Simulation summary

Formula; Space group; System; Method; Result
BiMg₅Ga₂; I4/mmm, no. 139; +1.6% (001) biaxial strain; PET-OMAD-S (machine-learned potential); average volume per atom 22 Å3/atom
AuNa₃Te₂; I4₁32, no. 214; +1.2% [111] uniaxial strain; r²SCAN; electron effective mass m* 0.27 mₑ